Simulation summary

Calculations on an As substitutional on O in monoclinic hafnium oxide (charge +2, spin 1/2, on the O site with 3 Hf at a mean 2.08 Å, about C1 symmetry, nucleus: O with 1 As at 1.91 Å and 3 Hf at 2.19 to 2.21 Å, 1.91 Å from the atom with the most spin) with r2SCAN on HSE06 geometries (remark: this charge is never the stable one) yield a quadrupole coupling eQVzz/h of ¹⁷O of -4.52 MHz and a net spin on the atom (in its Voronoi cell) of 0.064 electrons.

With r2SCAN on HSE06 geometries, we obtain for a H–O defect pair (H<sub>i</sub>–O<sub>i</sub>) in low quartz (silica) (charge 0, spin 1/2, about C1 symmetry, nucleus: O with 2 Si at 1.60 to 1.61 Å, 2.32 Å from the atom with the most spin) a quadrupole coupling eQVzz/h of ¹⁷O of -5.31 MHz and a net spin on the atom (in its Voronoi cell) of 0.073 electrons.